First-principles data

| formula | space group | case | method | remark | substitutional energy [eV] |
|---|---|---|---|---|---|
| Li<sub>9</sub>Al<sub>4</sub> | P-1 | substitutional Hg impurity at the Al site (HgAl) (site 1 of 2), substituted fraction x = 1/8 | DFT (PBE) | doubtful: it includes the strain energy of another functional's geometry | -0.36 |